DFT results

crystal & space group & case & theory & remark & formation energy with the Fermi level at midgap [eV] \\
\hline
ThBaBr$_{6}$ & Pmma & barium-site lanthanum, Δμ at the growth limit of lowest defect ΔH$_{f}$ & r2SCAN+rVV10 with HSE06 band edges & further charges may be stable; Its formation energy is below zero at every Fermi level, so either the crystal takes up this defect in bulk, or a competing phase that would limit it isn't listed & -1.38 \\
ErBi$_2$O$_4$Cl & P4/mmm & point defect Zr$_{\mathrm{Er}}$, in the growth that favours it most & r2SCAN with HSE06 band edges & - & -0.85 \\
rhombohedral AlLaO$_{3}$ & R-3c & aluminum-site chromium, Δμ at the growth limit of lowest defect ΔH$_{f}$ & r2SCAN with HSE06 band edges & - & 0.15 \\
zinc-blende InAs & F-43m & N on As's site, in the growth that favours it most & r2SCAN+rVV10 with HSE06 band edges & - & 1.73 \\